Within hybrid DFT (HSE06), V_O + N near the interface of a-HfO2 on a-InGa3Zn2O8 (a-InGa3Zn2O8 side of interface 1, d = 1.4 Å) (remark: one site in one model; includes a wider rearrangement of the stack; a lower state of another sort isn't counted; a lower structure may be missing; not checked against measurements) is found to have a N binding energy with EF at the conduction band edge of a-InGa3Zn2O8 (free-atom reference, positive = bound) of 2.86 eV.
Within hybrid DFT (HSE06), a vacant O site with nitrogen introduced, located close to where amorphous Al2O3 meets the (001) face of bixbyite In2O3 (located in bixbyite-type In2O3 at a distance of 2.4 Å from interface 1) (remark: one site in one model; the defect moves or rebonds away from this site; includes a wider rearrangement of the stack; an unsure charge correction; not checked against measurements) is found to have a N binding energy Eb (free-atom reference, positive if bound, EF at bixbyite In2O3 midgap) of 3.06 eV.